Relaxed structures from a DFT study of a Ga dangling bond (backed by three N) near the interface of SiO2 on the polar faces of Al0.25Ga0.75N

They can include metastable forms and reference structures, such as a clean host or a free molecule. Learned potentials proposed many of the starting structures, and made any amorphous part.

A reaction's end (Al20Ga59H7N75O74Si33, net moment 1 μB), relaxed in r2SCAN:
268
Lattice="11.4786 0 0 -0.4415 11.4701 0 0.8757 -0.6175 24.9292" pbc="T T T"
N 2.287 8.831 0.442
N 8.485 7.167 0.482
N 4.612 11.053 0.585
N 9.391 4.146 0.683
N 6.23 4.883 0.745
N 3.284 5.707 0.718
N 0.149 6.436 0.702
N 5.412 7.921 0.682
N 1.022 3.383 0.846
N 10.743 9.556 0.839
N 7.773 10.313 0.836
N 1.867 0.406 0.862
N 10.362 1.124 0.928
N 7.213 1.894 0.869
N 4.123 2.687 0.953
Ga 10.281 7.704 1.229
Ga 4.084 9.29 1.215
Ga 3.732 0.839 1.311
Ga 11.143 4.689 1.338
Ga 8.02 5.398 1.252
Ga 1.91 7.023 1.265
Ga 7.209 8.504 1.304
Al 1.04 10.057 1.28
Ga 6.782 0.073 1.351
Ga 9.001 2.382 1.407
Ga 2.775 3.964 1.425
Al 5.009 6.164 1.376
Al 9.473 10.845 1.434
Al 0.582 1.646 1.459
Ga 5.898 3.161 1.504
N 8.021 5.441 3.242
N 10.262 7.713 3.207
N 4.097 9.218 3.217
N 1.09 9.976 3.195
N 6.764 0.079 3.302
N 3.715 0.847 3.285
N 0.616 1.635 3.321
N 8.962 2.395 3.35
N 11.158 4.679 3.283
N 4.996 6.211 3.276
N 1.962 7.005 3.25
N 7.148 8.476 3.255
N 9.433 10.786 3.307
N 5.896 3.199 3.416
N 2.796 3.989 3.356
Ga 1.939 0.319 3.88
Ga 10.314 1.114 3.931
Ga 1.023 3.426 3.948
Ga 9.378 4.201 3.922
Al 6.304 4.97 3.927
Al 3.252 5.739 3.904
Ga 0.152 6.473 3.868
Ga 8.503 7.214 3.89
Al 5.412 7.979 3.868
Al 2.372 8.754 3.877
Ga 10.772 9.494 3.86
Ga 7.651 10.264 3.917
Ga 4.561 11.013 3.919
Ga 7.197 1.865 3.969
Ga 4.107 2.647 3.952
N 1.927 0.329 5.825
N 6.305 4.968 5.827
N 3.222 5.747 5.802
N 0.173 6.44 5.84
N 8.511 7.236 5.846
N 5.402 8.015 5.783
N 2.395 8.734 5.797
N 10.766 9.504 5.808
N 10.308 1.101 5.866
N 7.177 1.83 5.904
N 4.097 2.646 5.893
N 0.988 3.433 5.878
N 9.424 4.204 5.869
N 7.613 10.298 5.876
N 4.587 11.002 5.886
Al 11.17 4.682 6.442
Al 1.92 6.977 6.407
Ga 10.295 7.734 6.448
Al 6.754 0.078 6.483
Ga 3.685 0.835 6.485
Ga 0.608 1.611 6.475
Ga 8.968 2.385 6.455
Ga 5.881 3.177 6.495
Ga 2.769 3.964 6.476
Ga 8.063 5.454 6.513
Ga 4.983 6.239 6.524
Ga 7.162 8.494 6.496
Al 4.127 9.246 6.455
Ga 1.05 10.017 6.458
Ga 9.424 10.769 6.451
N 11.165 4.641 8.318
N 1.921 6.958 8.287
N 6.756 0.095 8.379
N 3.656 0.882 8.442
N 0.641 1.559 8.42
N 8.964 2.367 8.376
N 2.796 3.934 8.416
N 10.27 7.758 8.398
N 4.17 9.222 8.364
N 1.059 10.075 8.422
N 9.434 10.751 8.393
N 5.849 3.215 8.451
N 8.014 5.433 8.474
N 5.021 6.238 8.526
N 7.128 8.464 8.471
Ga 0.137 6.442 8.9
Ga 2.371 8.727 8.947
Ga 10.301 1.09 8.975
Ga 7.194 1.897 9.027
Al 4.094 2.678 8.957
Ga 1.021 3.378 9.032
Ga 9.401 4.151 9.006
Ga 7.65 10.27 9.003
Ga 4.551 11.033 9.017
Al 1.944 0.343 9.057
Al 6.287 4.943 9.139
Ga 3.209 5.718 9.115
Ga 8.52 7.225 9.081
Ga 10.779 9.52 9.069
Al 5.408 7.999 9.157
N 4.059 2.723 10.799
N 0.134 6.429 10.781
N 2.378 8.679 10.848
N 10.294 1.095 10.885
N 9.4 4.077 10.919
N 7.69 10.27 10.925
N 1.972 0.354 11.009
N 7.245 1.901 10.98
N 0.973 3.289 10.98
N 4.537 11.028 10.998
N 6.275 4.919 11.096
N 3.116 5.764 11.107
N 8.508 7.201 11.061
N 10.828 9.546 11.105
N 5.349 8.074 11.154
Ga 6.784 0.101 11.52
Ga 3.777 0.978 11.485
Ga 11.17 4.651 11.461
Al 1.753 7.026 11.517
Ga 9.431 10.807 11.529
Al 0.549 1.521 11.561
Al 9.009 2.346 11.558
Ga 5.801 3.066 11.587
Al 3.947 9.341 11.642
Ga 1.206 9.995 11.63
Ga 2.717 3.901 11.676
Ga 8.117 5.356 11.658
Ga 10.453 7.698 11.661
Ga 7.207 8.53 11.696
Ga 4.926 6.212 11.808
O 0.844 7.794 12.912
O 5.105 1.981 13.051
H 9.591 7.814 13.102
O 2.804 9.825 13.11
O 11.723 0.968 13.191
H 2.734 3.713 13.193
O 11.296 5.176 13.205
O 6.939 -0.133 13.287
O 9.311 2.138 13.256
O 8.605 5.167 13.388
O 7.613 8.891 13.466
O 5.025 6.045 13.639
H 0.671 7.326 13.738
O 9.106 11.043 13.754
Si 10.307 1.093 13.964
Si 7.538 10.398 14.051
Si 10.011 5.207 14.159
O 3.308 7.711 14.624
Si 5.237 2.276 14.655
Si 3.057 9.3 14.673
O 6.405 3.425 14.788
Si 4.17 6.372 14.964
O 4.452 10.022 14.981
O 10.04 6.599 15.063
O 3.766 2.722 15.167
O 10.183 4.043 15.25
O 3.016 5.247 15.234
O 10.638 1.486 15.498
O 5.658 1.021 15.573
O 6.976 10.48 15.575
O 1.181 3.257 15.678
Si 2.72 3.763 15.821
O 1.909 9.561 15.794
O 7.768 5.608 15.891
Si 5.431 10.925 15.885
Si 11.098 2.973 16.015
Si 7.143 4.087 16.076
O 5.069 6.597 16.336
Si 8.952 6.704 16.259
O 8.667 8.303 16.506
O 8.169 3.028 16.744
O 10.949 9.684 16.651
O 5.956 4.288 17.165
Si 1.005 9.417 17.151
O 3.003 3.813 17.391
Si 9.499 9.423 17.358
O 4.973 10.592 17.388
O 10.662 3.081 17.582
Si 5.617 5.79 17.669
O 9.506 6.208 17.701
O 8.637 10.772 17.651
O 1.097 7.953 17.896
Si 9.105 2.99 18.08
O 1.487 10.553 18.225
O 6.958 6.318 18.471
Si 3.161 4.636 18.75
O 4.419 5.666 18.736
Si 5.422 -0.431 18.939
O 8.923 1.619 18.893
Si 8.471 5.816 18.897
O 9.898 8.925 18.851
Si 8.512 0.069 18.99
O 1.856 5.567 18.966
O 4.519 0.91 19.123
O 8.621 4.205 19.053
O 6.941 -0.024 19.228
Si 1.407 7.091 19.267
Si 1.728 -0.35 19.749
O 3.427 3.459 19.812
O 4.495 9.744 19.808
O 2.123 1.206 19.942
O 2.627 7.85 20.003
Si 3.608 1.877 20.076
Si 9.995 9.854 20.19
O 11.233 10.879 20.162
O 8.939 6.536 20.258
O 11.605 6.903 20.264
O 8.706 10.806 20.29
Si 3.301 9.131 20.724
O 2.191 10.306 20.81
Si 10.217 7.14 21.055
O 10.093 8.733 21.329
O 4.346 1.904 21.508
O 5.782 -0.261 22.085
O 3.651 8.665 22.246
Si 5.247 1.156 22.598
O 10.107 6.456 22.552
O 5.345 4.171 23.233
O 1.555 7.306 23.23
O 6.152 8.63 23.156
O 11.475 4.271 23.282
O 2.749 4.695 23.336
O 6.449 1.925 23.375
O 10.194 1.909 23.375
O 8.776 4.1 23.377
O 7.398 6.249 23.388
O 1.543 0.875 23.49
O 4.678 6.598 23.532
Si 2.695 8.377 23.547
Ga 6.012 10.367 23.526
O 8.199 -0.569 23.561
O 8.74 8.324 23.553
O 10.334 10.346 23.613
O 4.124 0.65 23.733
Ga 7.016 3.708 23.729
Ga 1.187 5.566 23.678
Si 8.956 6.737 23.667
O 1.995 9.859 23.663
Si 10.204 3.454 23.794
Si 4.2 5.065 23.845
Si 6.147 7.228 23.834
Ga 11.277 0.588 23.878
Si 2.71 -0.06 24.03
Si 8.861 9.85 23.993
H 1.927 2.753 24.749
H 11.564 9.032 24.747
H 8.048 1.249 24.772
H 5.093 2.112 24.869

A reaction's end (Al20Ga59H7N75O74Si33, net moment 1 μB), relaxed in r2SCAN:
268
Lattice="11.4786 0 0 -0.4415 11.4701 0 0.8757 -0.6175 24.9292" pbc="T T T"
N 2.26 8.838 0.429
N 8.461 7.179 0.474
N 4.583 11.055 0.572
N 9.364 4.154 0.667
N 6.206 4.892 0.733
N 3.258 5.715 0.703
N 0.123 6.444 0.683
N 5.388 7.925 0.667
N 0.995 3.39 0.834
N 10.716 9.56 0.824
N 7.743 10.315 0.814
N 1.83 0.405 0.854
N 10.333 1.133 0.914
N 7.183 1.898 0.853
N 4.091 2.698 0.952
Ga 7.994 5.406 1.237
Ga 1.882 7.028 1.249
Ga 10.255 7.71 1.216
Ga 4.056 9.291 1.2
Ga 6.753 0.078 1.332
Ga 3.699 0.845 1.291
Ga 11.115 4.697 1.321
Ga 7.181 8.509 1.29
Al 1.01 10.059 1.272
Al 0.552 1.653 1.446
Ga 8.97 2.39 1.388
Ga 2.743 3.976 1.418
Al 4.981 6.17 1.363
Al 9.444 10.851 1.411
Ga 5.871 3.167 1.488
N 7.987 5.446 3.224
N 1.929 7.011 3.236
N 10.23 7.718 3.194
N 7.111 8.482 3.237
N 4.059 9.222 3.202
N 1.055 9.98 3.186
N 6.725 0.086 3.282
N 3.678 0.851 3.268
N 0.582 1.644 3.308
N 8.926 2.404 3.33
N 11.125 4.689 3.267
N 4.96 6.216 3.263
N 9.397 10.793 3.284
N 5.862 3.204 3.399
N 2.761 3.998 3.35
Ga 10.733 9.5 3.843
Ga 1.902 0.325 3.865
Ga 10.276 1.123 3.906
Ga 7.162 1.872 3.949
Ga 4.074 2.65 3.932
Ga 0.985 3.435 3.934
Ga 9.345 4.209 3.904
Al 6.271 4.974 3.906
Al 3.215 5.749 3.898
Ga 0.121 6.48 3.857
Ga 8.467 7.219 3.869
Al 5.375 7.986 3.851
Al 2.335 8.757 3.865
Ga 7.613 10.272 3.891
Ga 4.523 11.017 3.902
N 1.882 0.334 5.811
N 10.264 1.115 5.839
N 9.39 4.214 5.85
N 6.268 4.969 5.802
N 3.18 5.758 5.802
N 0.14 6.45 5.832
N 8.465 7.24 5.82
N 5.355 8.024 5.764
N 2.351 8.736 5.79
N 10.718 9.51 5.79
N 7.564 10.308 5.843
N 7.136 1.838 5.884
N 4.059 2.645 5.873
N 0.946 3.443 5.865
N 4.538 11.003 5.871
Ga 8.926 2.398 6.436
Ga 2.732 3.96 6.447
Al 11.13 4.695 6.432
Al 1.879 6.989 6.416
Ga 10.245 7.734 6.424
Al 4.079 9.249 6.445
Ga 1.002 10.02 6.438
Ga 9.37 10.784 6.414
Al 6.707 0.086 6.457
Ga 3.64 0.838 6.47
Ga 0.56 1.621 6.452
Ga 5.841 3.183 6.478
Ga 8.024 5.457 6.493
Ga 4.957 6.244 6.496
Ga 7.12 8.505 6.467
N 6.695 0.107 8.348
N 11.127 4.666 8.314
N 1.883 6.976 8.324
N 9.363 10.777 8.344
N 3.599 0.879 8.433
N 0.586 1.578 8.397
N 8.916 2.387 8.355
N 5.801 3.218 8.435
N 2.762 3.922 8.386
N 7.972 5.429 8.444
N 10.206 7.75 8.364
N 7.073 8.478 8.428
N 4.106 9.22 8.365
N 0.994 10.075 8.403
N 5.005 6.238 8.492
Ga 10.244 1.103 8.95
Al 4.057 2.671 8.944
Ga 0.069 6.465 8.907
Al 1.87 0.347 9.019
Ga 7.149 1.901 9.007
Ga 0.979 3.397 9.009
Ga 9.36 4.165 9
Ga 3.216 5.691 9.039
Ga 2.313 8.77 8.969
Ga 10.681 9.522 9.01
Ga 7.587 10.281 8.969
Ga 4.506 11.031 9.001
Al 6.263 4.94 9.129
Ga 8.443 7.225 9.064
Al 5.37 8.003 9.137
N 4.025 2.696 10.796
N 11.583 6.484 10.823
N 10.237 1.127 10.859
N 9.382 4.105 10.915
N 2.275 8.723 10.944
N 7.603 10.294 10.882
N 1.872 0.35 10.973
N 7.203 1.904 10.951
N 0.95 3.326 10.95
N 3.148 5.73 11.035
N 8.439 7.209 11.006
N 10.67 9.552 10.97
N 4.474 11.014 10.98
N 6.26 4.913 11.093
N 5.308 8.069 11.112
Al 1.81 6.963 11.222
Ga 3.683 0.936 11.378
Ga 6.715 0.116 11.515
Al 0.488 1.574 11.516
Al 8.955 2.373 11.537
Ga 11.149 4.68 11.489
Ga 9.338 10.839 11.48
Ga 5.773 3.066 11.596
Ga 0.964 10.024 11.57
Ga 2.697 3.886 11.665
Ga 8.103 5.39 11.668
Ga 10.23 7.709 11.671
Ga 7.17 8.54 11.661
Al 3.94 9.322 11.698
Ga 4.936 6.221 11.788
O 5.193 2.055 13.084
O 11.688 1.165 13.172
O 9.209 2.179 13.245
H 2.753 3.754 13.184
O 11.393 5.219 13.21
O 6.883 -0.176 13.274
O 3.182 9.617 13.277
O 8.701 5.272 13.376
O 7.634 8.904 13.412
O 0.409 9.764 13.46
O 5.011 6.139 13.62
H 11.165 9.119 13.596
O 9.105 11.095 13.633
Si 10.262 1.173 13.921
Si 7.558 10.403 13.99
Si 10.104 5.284 14.167
H 0.893 9.878 14.309
Si 5.319 2.264 14.69
Si 3.268 9.202 14.844
O 6.45 3.442 14.886
Si 4.248 6.295 15.03
O 3.313 7.614 14.978
O 10.116 6.63 15.121
O 3.823 2.606 15.225
O 10.264 4.065 15.218
O 3.144 5.12 15.236
O 4.606 9.884 15.35
O 10.601 1.501 15.471
O 5.764 0.986 15.563
O 7.148 10.522 15.553
O 1.245 3.184 15.675
O 1.919 9.608 15.747
Si 2.786 3.67 15.849
Si 11.144 2.968 15.987
O 7.876 5.558 15.967
Si 5.629 10.939 15.995
Si 7.243 4.043 16.166
O 5.23 6.459 16.346
Si 9.036 6.692 16.316
O 8.712 8.286 16.582
O 10.972 9.714 16.679
O 8.279 2.966 16.789
Si 1.043 9.44 17.153
O 6.102 4.21 17.312
O 3.051 3.771 17.423
Si 9.527 9.423 17.423
O 10.764 3.08 17.569
O 5.359 10.73 17.553
Si 5.735 5.73 17.73
O 9.61 6.21 17.756
O 8.624 10.736 17.777
O 1.149 7.983 17.901
Si 9.229 2.966 18.117
O 1.563 10.582 18.198
O 7.056 6.292 18.539
O 4.493 5.66 18.749
Si 3.227 4.643 18.751
O 1.936 5.599 18.937
Si 8.577 5.799 18.944
O 9.991 8.924 18.898
O 9.099 1.606 18.961
Si 5.592 -0.356 19.096
Si 8.611 0.085 19.135
O 8.744 4.188 19.085
O 4.615 0.941 19.202
Si 1.482 7.113 19.266
O 7.064 0.101 19.537
Si 1.818 -0.317 19.723
O 3.488 3.497 19.847
O 4.614 9.762 19.85
O 2.178 1.247 19.895
O 2.699 7.897 19.984
Si 3.656 1.914 20.101
Si 10.118 9.843 20.24
O 11.34 10.881 20.163
O 9.037 6.529 20.304
O 11.701 6.882 20.285
O 8.839 10.795 20.401
Si 3.382 9.163 20.727
O 2.302 10.366 20.785
Si 10.321 7.129 21.09
O 10.248 8.721 21.372
O 4.317 1.936 21.567
O 5.738 -0.25 22.103
O 3.662 8.682 22.26
Si 5.224 1.168 22.631
O 10.161 6.457 22.595
O 6.157 8.63 23.139
O 5.33 4.174 23.224
O 1.55 7.307 23.207
O 11.476 4.247 23.273
O 2.732 4.704 23.32
O 6.435 1.929 23.399
O 10.158 1.911 23.363
O 8.762 4.11 23.358
O 7.399 6.257 23.375
O 8.172 -0.564 23.545
O 1.52 0.883 23.477
O 4.672 6.599 23.515
O 8.744 8.332 23.514
Si 2.677 8.387 23.535
Ga 5.988 10.361 23.522
O 1.968 9.866 23.639
O 10.311 10.36 23.607
Ga 7.003 3.719 23.721
Ga 1.165 5.57 23.659
Si 8.959 6.747 23.658
O 4.1 0.655 23.761
Si 10.184 3.456 23.779
Si 4.183 5.07 23.829
Si 6.14 7.228 23.817
Ga 11.253 0.601 23.864
Si 2.68 -0.057 24.023
Si 8.837 9.857 23.971
H 1.901 2.762 24.737
H 11.54 9.035 24.732
H 8.015 1.256 24.756
H 5.059 2.134 24.869

A reaction's end (Al20Ga59H7N75O74Si33, net moment 1 μB), relaxed in r2SCAN:
268
Lattice="11.4786 0 0 -0.4415 11.4701 0 0.8757 -0.6175 24.9292" pbc="T T T"
N 2.267 8.829 0.428
N 8.464 7.168 0.482
N 4.589 11.048 0.57
N 9.37 4.146 0.667
N 6.213 4.881 0.733
N 3.266 5.704 0.701
N 0.128 6.434 0.683
N 5.393 7.917 0.666
N 1.002 3.381 0.831
N 10.721 9.551 0.826
N 7.748 10.31 0.824
N 1.841 0.401 0.851
N 10.34 1.125 0.918
N 7.191 1.891 0.856
N 4.1 2.685 0.945
Ga 8 5.395 1.245
Ga 1.889 7.017 1.248
Ga 10.261 7.7 1.219
Ga 4.063 9.284 1.2
Ga 6.756 0.071 1.337
Ga 3.708 0.835 1.294
Ga 11.122 4.686 1.322
Ga 7.185 8.501 1.295
Al 1.017 10.052 1.268
Al 0.56 1.645 1.446
Ga 8.977 2.383 1.394
Ga 2.752 3.963 1.414
Al 4.989 6.16 1.363
Al 9.451 10.843 1.417
Ga 5.876 3.157 1.49
N 7.998 5.433 3.231
N 1.939 6.995 3.232
N 10.239 7.705 3.194
N 7.122 8.468 3.24
N 4.073 9.21 3.199
N 1.065 9.968 3.181
N 6.733 0.075 3.286
N 3.689 0.839 3.268
N 0.592 1.633 3.307
N 8.935 2.395 3.336
N 2.772 3.981 3.347
N 11.134 4.673 3.267
N 4.973 6.203 3.262
N 9.406 10.782 3.29
N 5.871 3.193 3.401
Ga 10.744 9.486 3.843
Ga 1.913 0.313 3.861
Ga 10.288 1.114 3.907
Ga 4.083 2.636 3.936
Ga 0.996 3.423 3.938
Ga 9.357 4.198 3.915
Al 6.282 4.961 3.914
Al 3.228 5.731 3.893
Ga 0.13 6.464 3.855
Ga 8.478 7.207 3.876
Al 5.386 7.972 3.854
Al 2.348 8.742 3.857
Ga 7.619 10.259 3.894
Ga 4.531 11.004 3.906
Ga 7.17 1.86 3.955
N 1.897 0.32 5.805
N 10.277 1.105 5.839
N 6.285 4.954 5.811
N 3.198 5.733 5.792
N 0.151 6.428 5.825
N 8.48 7.226 5.828
N 5.373 8.008 5.765
N 2.369 8.715 5.773
N 10.729 9.492 5.789
N 7.57 10.29 5.847
N 7.148 1.823 5.89
N 4.073 2.626 5.878
N 0.958 3.426 5.87
N 9.404 4.203 5.865
N 4.549 10.987 5.874
Ga 8.938 2.385 6.438
Al 11.149 4.681 6.447
Al 1.894 6.964 6.398
Ga 10.266 7.712 6.429
Al 4.092 9.229 6.445
Ga 1.026 9.999 6.421
Ga 9.378 10.772 6.401
Al 6.716 0.07 6.462
Ga 3.651 0.82 6.478
Ga 0.577 1.601 6.454
Ga 5.853 3.168 6.486
Ga 2.747 3.943 6.454
Ga 8.037 5.449 6.508
Ga 4.967 6.229 6.501
Ga 7.133 8.486 6.479
N 11.151 4.646 8.338
N 1.899 6.936 8.281
N 9.364 10.773 8.327
N 6.705 0.091 8.355
N 3.61 0.854 8.446
N 0.604 1.544 8.402
N 8.929 2.377 8.36
N 5.816 3.204 8.446
N 2.777 3.895 8.391
N 10.242 7.727 8.374
N 4.124 9.194 8.358
N 1.026 10.043 8.369
N 7.991 5.429 8.471
N 5.018 6.224 8.488
N 7.098 8.455 8.451
Ga 10.258 1.092 8.943
Ga 0.131 6.452 8.934
Ga 10.713 9.532 8.945
Al 1.882 0.294 9.027
Ga 7.162 1.885 9.015
Al 4.07 2.649 8.954
Ga 1.006 3.357 9.011
Ga 9.374 4.152 8.996
Ga 2.322 8.705 8.969
Ga 7.598 10.266 8.969
Ga 4.515 10.998 9.003
Al 6.269 4.932 9.131
Ga 3.216 5.683 9.057
Ga 8.485 7.224 9.088
Al 5.379 7.983 9.144
N 4.043 2.652 10.812
N 10.25 1.116 10.857
N 9.394 4.092 10.929
N 0.143 6.459 10.861
N 2.298 8.641 10.88
N 10.688 9.588 10.875
N 7.61 10.281 10.889
N 1.873 0.267 10.984
N 7.226 1.891 10.96
N 0.96 3.279 10.974
N 3.182 5.68 11.002
N 4.485 10.983 10.992
N 6.289 4.911 11.095
N 8.532 7.235 11.079
N 5.322 8.055 11.133
Ga 3.663 0.884 11.35
Ga 11.167 4.654 11.389
Ga 9.352 10.825 11.431
Ga 6.72 0.104 11.519
Al 0.509 1.497 11.533
Ga 10.363 7.795 11.53
Al 8.978 2.349 11.553
Ga 5.795 3.056 11.599
Ga 8.12 5.394 11.647
Al 1.863 6.922 11.577
Ga 1.006 9.87 11.648
Ga 2.733 3.873 11.659
Ga 7.174 8.539 11.685
Al 3.888 9.293 11.672
Ga 4.927 6.198 11.794
O 11.572 8.49 12.937
O 5.252 2.109 13.117
O 11.708 0.99 13.173
H 2.718 3.726 13.184
O 2.883 9.658 13.173
O 6.913 -0.133 13.281
O 9.31 2.178 13.254
O 11.358 5.179 13.272
O 8.727 5.259 13.365
H 0.707 5.726 13.407
O 7.617 8.906 13.438
O 5.022 6.098 13.633
O 9.087 11.073 13.735
Si 10.295 1.108 13.948
H 11.516 8.417 13.898
Si 7.532 10.405 14.026
Si 10.014 5.27 14.275
Si 5.352 2.36 14.706
Si 3.122 9.32 14.766
O 6.483 3.538 14.886
O 3.46 7.767 14.928
Si 4.248 6.367 15.019
O 10.119 6.65 15.145
O 4.4 10.222 15.084
O 3.856 2.741 15.214
O 10.264 4.058 15.271
O 3.067 5.253 15.254
O 10.662 1.501 15.481
O 5.824 1.127 15.636
O 7.006 10.482 15.563
O 1.25 3.251 15.68
Si 2.791 3.769 15.846
O 1.87 9.581 15.79
Si 5.503 11.017 15.932
Si 11.17 2.956 16.026
O 7.903 5.593 15.964
Si 7.249 4.085 16.193
O 5.213 6.471 16.363
Si 9.022 6.745 16.351
O 8.68 8.326 16.57
O 10.934 9.73 16.689
O 8.292 3.008 16.797
Si 1.001 9.454 17.166
O 6.114 4.243 17.34
O 3.061 3.837 17.418
Si 9.495 9.465 17.417
O 5.124 10.673 17.454
O 10.769 3.067 17.601
O 8.607 10.792 17.728
Si 5.712 5.757 17.753
O 9.602 6.262 17.781
O 1.089 7.994 17.921
Si 9.222 2.987 18.137
O 1.497 10.593 18.23
O 7.046 6.326 18.541
Si 3.205 4.671 18.774
O 4.484 5.677 18.786
O 9.915 8.954 18.899
Si 5.483 -0.36 19.001
O 9.044 1.633 18.977
O 1.907 5.617 18.953
Si 8.562 5.831 18.962
Si 8.546 0.106 19.086
O 4.536 0.955 19.147
O 8.749 4.222 19.089
Si 1.444 7.131 19.278
O 6.978 0.097 19.363
Si 1.748 -0.311 19.754
O 3.434 3.499 19.848
O 4.541 9.792 19.83
O 2.129 1.249 19.94
O 2.669 7.902 19.989
Si 3.614 1.915 20.095
Si 10.035 9.872 20.242
O 11.259 10.913 20.183
O 9.004 6.549 20.329
O 11.665 6.91 20.301
O 8.736 10.808 20.368
Si 3.335 9.177 20.73
O 2.226 10.353 20.81
Si 10.29 7.156 21.108
O 10.18 8.749 21.372
O 4.333 1.926 21.535
O 5.761 -0.254 22.087
O 3.654 8.692 22.254
Si 5.231 1.16 22.611
O 10.158 6.471 22.605
O 6.151 8.625 23.137
O 5.337 4.175 23.216
O 1.558 7.298 23.204
O 11.473 4.248 23.268
O 2.737 4.694 23.319
O 6.435 1.926 23.387
O 10.166 1.905 23.362
O 8.766 4.104 23.356
O 7.398 6.249 23.376
O 1.522 0.874 23.477
O 4.669 6.596 23.514
O 8.731 8.325 23.535
Si 2.682 8.38 23.537
Ga 5.992 10.358 23.518
O 8.176 -0.57 23.55
O 10.312 10.351 23.613
O 4.103 0.643 23.736
Ga 7.006 3.713 23.72
Ga 1.17 5.562 23.659
Si 8.954 6.74 23.671
O 1.965 9.855 23.651
Si 10.188 3.45 23.779
Si 4.187 5.064 23.827
Si 6.139 7.223 23.817
Ga 11.256 0.592 23.87
Si 2.685 -0.065 24.021
Si 8.839 9.851 23.983
H 1.907 2.752 24.735
H 11.542 9.027 24.734
H 8.025 1.247 24.76
H 5.072 2.117 24.862
